First-principles data

formula, symmetry, system, functional, remark, result
ordered Cd0.5Zn0.5O, #8, "(010) face, 5.1 Å film", DFT-LDA, -, ionization energy 6.1 eV
CaCrF4, #140, "Cl on the F site, 1 in 16", PBEsol+U, -, M_tot per cell 16 μB; max. atomic spin moment ms 3.064 μB
GeN8Si2Sn3, #6, -, DFT (PBE), -, mean Sn–neighbor distance (4 nearest neighbors) 2.037 angstrom
ordered SnS1.5Te0.5, #166, -, PET-OMAD-S (machine-learned potential), -, highest zone-center phonon frequency of the computed cell 288.5 cm⁻¹
GaInTe5, #82, "(100) face, 11.9 Å film", DFT (PBEsol), -, E_surf 0.2 J m⁻²
ordered AlP0.25As0.75, #25, "S on the P site, under -2.4% of biaxial strain in the (001) plane, 1 in 4", MACE-MPA-0 (machine-learned potential), -, energy of substitution -0.5 eV
In2Na, #191, "neutral B interstitial, 36-atom cell, Na-rich", DFT (PBE), doubtful, formation energy E_f 2.3 eV
strontium chloride, #58, "(010) face, 6.6 Å film", PET-OMAD-S (machine-learned potential), -, E_surf 0.2 J m⁻²